Calculated properties

[r2SCAN meta-GGA] cubic OsAl (space group Pm-3m, #221), substrate-free layer, 1.12 nm thick, parallel to the (111) plane, 13 atomic layers, both faces Al-terminated: density of states at the Fermi level = 0.750 states/(eV atom)
[optB88-vdW//rev-vdW-DF2] SiH2I2* → SiHI2* + H* on Br-precovered, Si-terminated tetragonal MoSi2(112) (6.5 Br/nm²), 1.24 nm² cell (remark: the same calculation in rev-vdW-DF2 missed its lab check on clean surfaces' barriers; the layer has a lower arrangement that the search missed; the surface itself rearranges; the layer rearranges into a higher form than its reference, and a lower one may exist; it binds differently on the clean surface): energy of the transition state less that on the clean surface, both relative to the gas = 1.45 eV
[optB88-vdW//rev-vdW-DF2] conversion of adsorbed O3 to adsorbed O2 plus adsorbed oxygen on Ru(10-15) covered beforehand by 1.2 DMPD per nm², 1.69 nm² cell, dmpd: 2,4-dimethylpentadienyl (remark: the same calculation in rev-vdW-DF2 missed its lab check on clean surfaces' barriers; an adsorbed state may be short-lived; it may split as it lands; no saddle was found on the path): energy of the proposed path's top above the adsorbed reactant = 0.00 eV, energy of the proposed path's top above the separately adsorbed products = 3.37 eV
[r2SCAN meta-GGA] Cr at the coincidence interface of Cu(111) with Si-terminated 3C-SiC(111), one solute atom per 0.72 nm², matched at 13:9 surface cells, rotated by 13.9°, SiC strained by -1.4% and -1.4% (remark: this method missed its lab check; an idealized interface, with no sites tried inside the SiC; the conductor would break within itself first; includes a transfer of charge that parted faces wouldn't have): Rice-Wang change in the work of separation per solute atom (negative if embrittling) (solute on the SiC fracture surface) = -0.09 eV, change in the work of separation per area (solute on the SiC fracture surface) = -0.02 J/m²
[binary-encounter-Bethe (BEB) theory on G0W0 levels//ωB97X-D3(BJ)] gaseous HfCpF, name: (cyclopentadienyl)fluorohafnium (remark: not checked against measurements; spin-contaminated): total electron-impact ionization cross section at 50 eV = 17.5 Å², total electron-impact ionization cross section at 70 eV = 18.2 Å², total electron-impact ionization cross section at 100 eV = 17.6 Å², total electron-impact ionization cross section at 200 eV = 14.0 Å², total electron-impact ionization cross section at 500 eV = 8.24 Å², total electron-impact ionization cross section at 1000 eV = 5.01 Å²
[r2SCAN+rVV10] polar Pca2₁ Hf0.5Zr0.5O2 with cation-site fractions of 6.25% Mg and 6.25% W, stress-free, one quasi-random Hf14Zr14Mg2W2O64 cell, uniform polarization reversal through the tetragonal structure (remark: the tetragonal structure is distorted): mean travel of the anions relative to the cations = 0.554 Å, effective charge of an anion over its travel = -1.98 e
[HSE06 hybrid DFT] baddeleyite (ZrO2), complex formed by a La dopant on a Zr site and a Nb dopant on a Zr site (La_{Zr}–Nb_{Zr}), in its lowest form at each charge (remark: the pair may not be bound; the supercell may bias an open shell's anisotropy; not checked against measurements): change in formation energy at a hydrostatic volume change of -1.5% (charge -2, Fermi level at the valence band top) = 284 meV, change in formation energy at a hydrostatic volume change of +1.5% (charge -2, Fermi level at the valence band top) = -270 meV, change in formation energy at +2% biaxial strain in the (001) plane (charge -2, Fermi level at the valence band top) = -613 meV, change in formation energy at -1% strain under uniaxial stress along [100] (charge -2, Fermi level at the valence band top) = 151 meV, change in formation energy at +1% strain under uniaxial stress along [100] (charge -2, Fermi level at the valence band top) = -157 meV
[DD-PBE0 on HSE06 geometries] zinc-blende GaAs (space group F-43m), C on As's site next to a vacancy of As, charge -1, spin 1/2, about C1 symmetry, nucleus: Ga with 3 As at 2.50 to 2.65 Å and 1 Ga at 2.84 Å, 3.51 Å from the atom with the most spin (remark: this charge is never the stable one): net spin on the atom (in its Voronoi cell) = 0.045 electrons
[HSE06 (partly with r2SCAN force constants) + T-matrix and Boltzmann transport] wurtzite AlN (space group P63mc), interstitial Ru, charge +2, no free-carrier scattering, 1e20 defects/cm³ (remark: the same calculation in r2SCAN missed its lab check on dopants that give free carriers; the defect's scattering is probably a little low): mean phonon-defect scattering rate from the force-constant change alone (2 THz) = 0.34 ns⁻¹, mean phonon-defect scattering rate from the force-constant change alone (3 THz) = 1.7 ns⁻¹, mean phonon-defect scattering rate from the force-constant change alone (4 THz) = 5.6 ns⁻¹, mean phonon-defect scattering rate from the force-constant change alone (6 THz) = 140 ns⁻¹, mean phonon-defect scattering rate from the force-constant change alone (8 THz) = 140 ns⁻¹, mean phonon-defect scattering rate from the force-constant change alone (12 THz) = 180 ns⁻¹
[harmonic transition-state theory on rev-vdW-DF2] surface reaction Al(CH3)2Cl(ads) → Al(CH3)2(ads) + Cl(ads) on Al/Rh-terminated RhAl(110) initially covered with 11.9 F adatoms per nm², 1.01 nm² cell (remark: this method missed its lab check on clean surfaces' barriers; the layer has a lower arrangement that the search missed; the surface itself rearranges; may include a further rebuilding of the surface; any barrier to entering the layer is left out; may be too fast, as any rise to the separated fragments isn't counted): log10 of the reaction probability per collision from the gas (300 °C, if the layer doesn't block it) = 0.0
[HSE06 hybrid DFT] Fe adatom on a freestanding 2H-MoTe2 monolayer (remark: the same atoms are lower as another defect; the spin is unsure; such sites, shapes and spins missed their lab check): net spin moment (charge 0) = 4 μB
[LAK on r2SCAN geometries] InP (F-43m) with a substitutional lead concentration of 1.2×10²¹ cm⁻³ (6.25% of the indium sublattice), periodic array of neutral dopants, at the undoped r2SCAN+rVV10 lattice, no spin-orbit coupling (remark: not checked against measurements): computed band gap of the undoped host = 1.598 eV
[r2SCAN molecular dynamics] bare bixbyite Y2O3(111), recoil ejection of O from the surface, kick along the outward normal to the O atom, which has 4 O-Y bonds to the surface and lies 1.36 Å below the highest atom, 1.94 nm² cell at 0 K (remark: not checked against measurements): threshold recoil energy = 10.7 eV, ratio of the threshold recoil energy to the frozen-atom removal energy = 1.12
[r2SCAN+rVV10//rev-vdW-DF2] Mo(N(CH3)2)4(a) → Mo(N(CH3)2)3(a) + N(CH3)2(a) on Mo(321) at an C precoverage of 7.2 nm⁻², 1.67 nm² cell (remark: the same calculation in rev-vdW-DF2 missed its lab check on clean surfaces' barriers; the surface itself rearranges): reverse activation barrier from the separately adsorbed products = 2.93 eV, energy of the transition state relative to the gas-phase reactant = -4.79 eV
[r2SCAN+rVV10//rev-vdW-DF2] the reaction CH3CH2I* → CH2CH2I* + H* on Rh(111) precovered with 5.0 I per nm², 1.01 nm² cell (remark: the same calculation in rev-vdW-DF2 missed its lab check on clean surfaces' barriers; the slab's lower magnetic state isn't used): activation barrier from the adsorbed reactant = 1.11 eV, energy of the transition state relative to the gas-phase reactant = 0.38 eV, energy of the transition state less that on the clean surface, both relative to the gas = 1.74 eV
[ωB97M-V/SMD//B3LYP-D4] the aqueous cleavage of the Si-Ge bond of Si(OH)F2-GeH3 (a cluster model of SiGe) by F⁻, 3 further explicit waters, etchant at 1 mol/L, associative path (remark: this method missed its lab check): electronic energy of the reactant complex relative to the separated reactants = -52.9 kJ/mol, electronic energy of the first transition state relative to the separated reactants (Si-F forms) = -49.3 kJ/mol, electronic energy of the first intermediate relative to the separated reactants (adduct) = -86.3 kJ/mol, electronic energy of the second transition state relative to the separated reactants (Si-Ge breaks) = -27.3 kJ/mol, electronic energy of the second intermediate relative to the separated reactants (with the bond broken and a new group on the center) = -37.3 kJ/mol, electronic energy of the third transition state relative to the separated reactants (H transfer) = -28.1 kJ/mol
[r2SCAN meta-GGA] amorphous indium gallium zinc oxide with an atomic ratio of In:Ga:Zn = 1:1:4, O atom (bonded to 2 In and 2 Zn; 3.18 Å from the defect) at an O vacancy with one H 3.8 Å away (charge -1; as H on metal; the missing O was bonded to 1 In, 1 Ga and 2 Zn; the metals nearest to the vacant site are Zn at 1.6 Å, In at 1.6 Å, Zn at 2.1 Å, Zn at 2.4 Å and Ga at 2.9 Å) (remark: such values missed their lab check; a learned potential made the glass; it may ionize in a larger cell; metals trap two of the electrons, and in HSE06 such forms are almost never as stable as charge +1): quadrupole coupling C_Q of ¹⁷O = 4.72 MHz, field-gradient asymmetry η = 0.04
[PW6B95-D3(BJ)//ωB97X-D3(BJ)] ligand redistribution MoO2F2(g) + SiCl4(g) → MoO2ClF(g) + SiCl3F(g) (remark: not checked against measurements): activation enthalpy at 298 K (from separated reactants, singlet path) = 56.7 kJ/mol
[RPBE] grain boundary diffusion of Si along the Σ5 (210)[001] symmetric tilt grain boundary in fcc Al (remark: the same calculation in r2SCAN missed its lab check): segregation energy from its most stable site in bulk Al (negative if bound) = -0.29 eV
[r2SCAN+rVV10 with HSE06 band edges + a polaron self-interaction correction] tetragonal MgZnSe2 (space group P-4m2, #115), Na dopant on a Mg site (Na_{Mg}), an ordered alloy (remark: the host's gap may be too narrow; this method missed its lab check): transition level above valence band (0/-1) = 0.74 eV, transition level below conduction band (0/-1) = 2.20 eV
[rev-vdW-DF2] C2H5/RuAl(110), Al/Ru-terminated surface, 1.01 nm² cell (remark: not checked against measurements): mean formation energy per adsorbate (1.0 per nm², against CH4(g) and H2(g)) = 0.79 eV, mean formation energy per adsorbate (2.0 per nm², against CH4(g) and H2(g)) = 0.76 eV, mean formation energy per adsorbate (3.0 per nm², against CH4(g) and H2(g)) = 0.78 eV, mean formation energy per adsorbate (3.9 per nm², against CH4(g) and H2(g)) = 0.77 eV, mean formation energy per adsorbate (4.9 per nm², against CH4(g) and H2(g)) = 1.00 eV, mean formation energy per adsorbate (5.9 per nm², against CH4(g) and H2(g)) = 1.11 eV
[DFT (PBEsol)] cubic Ni (space group Fm-3m, #225), free-standing wire, 0.73 nm across and running along [100],, 14 atoms per repeat, 300 K, current along the wire, by projection on atomic spheres (remark: a lower magnetic state may have been missed): share of the ballistic conductance (on the undercoordinated atoms) = 89.0 %
[r2SCAN on HSE06 geometries] antiferrodistortive SrTiO3, complex formed by a Na dopant on a Sr site and a Sc dopant on a Ti site (Na_{Sr}–Sc_{Ti}), charge -1, spin 1/2, about C1 symmetry, nucleus: O with 2 Ti at 2.05 to 2.07 Å, 1 Na at 2.74 Å and 2 Sr at 2.74 to 2.81 Å, with the most spin (remark: this charge is never the stable one; some of the distortion may be the host's own): quadrupole coupling eQVzz/h of ¹⁷O = -9.65 MHz, net spin on the atom (in its Voronoi cell) = 0.588 electrons
[r2SCAN-D4//ωB97X-D3(BJ)] gas-phase conversion of Ga(C2H5)2(NH2) to Ga(C2H5)(NH2)2 via protonolysis by NH3 with release of C2H6 (remark: the same calculation in ωB97M-V missed its lab check on activation energies): activation enthalpy at 298 K (from separated reactants, singlet path) = 72.5 kJ/mol
[PBEsol on HSE06 geometries] 4H-SiC(0001)/Al2O3 interface structure, O vacancy (charge -1; spin moment 1 μB; 1.8 Å into the amorphous Al2O3 from the interface at the C face (000-1) of 4H-SiC; nearest its centre are Al at 1.2 Å, Al at 1.8 Å and Al at 2.0 Å) in a stack (remark: atoms' shifts narrowly missed their lab check; one small model of the interface): initial-state O 1s binding-energy shift caused by the defect (one atom 3.3 Å from the defect's centre) = -0.93 eV, initial-state O 1s binding-energy shift caused by the defect (one atom 3.4 Å from the defect's centre, the lower in value of 2 sorts there) = -0.70 eV, initial-state O 1s binding-energy shift caused by the defect (one atom 3.4 Å from the defect's centre, the higher in value of 2 sorts there) = -0.33 eV, initial-state C 1s binding-energy shift caused by the defect (one atom 3.4 Å from the defect's centre, the lower in value of 2 sorts there) = -0.42 eV, initial-state C 1s binding-energy shift caused by the defect (one atom 3.4 Å from the defect's centre, the higher in value of 2 sorts there) = -0.30 eV
[HSE06 hybrid DFT] tetragonal (P42/nmc) ZrO2 with Pr on 18.8% of the cation sites and compensating vacancies on 4.69% of the O sites, stress-free, one quasi-random Zr26Pr6O61 cell (remark: not checked against measurements; the tetragonal cell is distorted, and is tetragonal only on average; nearer to cubic than to tetragonal): shortest edge of the pseudocubic cell = 5.184 Å, middle edge of the pseudocubic cell = 5.193 Å, longest edge of the pseudocubic cell = 5.210 Å
[DD-r2SCAN] 4H-SiC (space group P63mc), interstitial C next to interstitial O, net spin 1 μB at charge +1 and 0 μB at charge 0: transition level above valence band (+1/0) = 2.19 eV, transition level below conduction band (+1/0) = 1.31 eV
[r2SCAN meta-GGA] cubic HfN (space group Fm-3m, #225), Cr dissolved, rich limits set by the pure elements or spontaneous vacancies, ignoring other compounds (remark: this method missed its lab check): equilibrium activation energy of diffusion by Hf vacancies, from its most stable site (Hf-rich) = 4.41 eV, equilibrium activation energy of diffusion by Hf vacancies, from its most stable site (N-rich) = 3.53 eV
[r2SCAN+rVV10 on r2SCAN geometries] interstitially incorporated Ti in amorphous La2O3, charge +4, Fermi level at mid-gap, mean over cells' lowest sites (remark: not checked against measurements; a learned potential made the glass; the glass settled further in some cells): solution energy (against bulk Ti) = -5.83 eV, solution energy (against a free Ti atom) = -10.70 eV
[r2SCAN meta-GGA] amorphous InGaZnO4, In atom (neighbours O at 2.02, 2.07, 2.22 and 2.22 Å; H at 1.74 Å; nearest metal Ga at 3.00 Å; 1.74 Å from the defect) at an O vacancy holding one H (charge -1; as H on metal; the missing O was bonded to 3 In; nearest metals In at 1.7 Å, In at 1.8 Å, In at 2.2 Å, Zn at 3.1 Å and In at 3.2 Å) (remark: such values missed their lab check, which had only other elements; a learned potential made the glass; it may ionize in a larger cell; metals trap two of the electrons, and in HSE06 such forms are almost never as stable as charge +1): quadrupole coupling C_Q of ¹¹⁵In = -293 MHz, field-gradient asymmetry η = 0.72
[r2SCAN with semicore states] amorphous indium gallium oxide with an atomic In:Ga ratio of 2:1, O atom (bonded to 2 In and 2 Ga at 1.88 to 2.27 Å), defect-free, quenched sample 5 (remark: such values missed their lab check; a learned potential made the glass): quadrupole coupling C_Q of ¹⁷O = 1.56 MHz
[RPBE ΔSCF on r2SCAN+rVV10 geometries] adsorbate-free Ag (111) facet, N atom (in H3N2; bonded to H and N, and to 2 Ag of the surface) of the adsorbed product of the step N2H4 → NHNH2* + H* (N2H4 dissociates at a bond to H), coverage 0.87 per nm² (remark: the product may have lower forms): core-level N 1s binding energy (from the Fermi level, calibrated to one measured line) = 397.97 eV